Simulation summary

Formula  Symmetry  Case  Theory  Remark  Result
Sr2ZnGa4Al3  P-4m2  neutral Al-on-Ga antisite (site 1 of 3), 30-atom cell  HSE12s  -  DOS near EF (about ±0.4 eV) 0.207 states/eV per atom
Nb3CrAl2C2  P3m1  neutral Al-on-Nb antisite (site 3 of 3), 32-atom cell, from the pure elements  MS2  doubtful: it includes the strain energy of another functional's geometry  E_f 1.5 eV